formula  symmetry  case  method  work function [eV]
orthorhombic Pt5Zn2Al (100)  Pbam, #55  d_slab = 10.8 Å  HSE  4.9
orthorhombic MnPt5 (010)  Cmmm, #65  d_slab = 11.7 Å  GGA-PBEsol  5.6
MgTiAuAg  F-43m  (110) surface, 11.4 Å film  r²SCAN  4.1
cubic CrFeSi (110)  F-43m, #216  d_slab = 9.4 Å  TM  4.7
cubic Fr2TaCl6 (111)  Fm-3m, #225  d_slab = 18.0 Å  GGA-PBEsol  3.2
Fe2Co3  -  slab model of the (0001) surface, t_film ≈ 8 Å, surface ∥ parent {111}_cubic, outermost Co → Ni  LDA  4.8
Sr2Rh  -  slab model of the (111) surface, around 8 angstroms thick, outermost strontium swapped out for calcium  WC  2.7
Au2Cu  -  slab model of the (001) surface, around 11 angstroms thick, outermost gold swapped out for silver  GGA-PBEsol  4.5